When a neutral Al atom interacting with a neutral Nb atom in vacuum (lowest electronic state found, classical scattering by the repulsive part of the potential, by centre-of-mass energy) is calculated with scalar-relativistic LDA (remark: not checked against measurements), the cross section for momentum transfer at an energy of 100 eV is 3.72 Å², the cross section for momentum transfer at an energy of 300 eV is 2.16 Å², the cross section for momentum transfer at an energy of 1000 eV is 1.04 Å² and the cross section for momentum transfer at an energy of 3000 eV is 0.492 Å².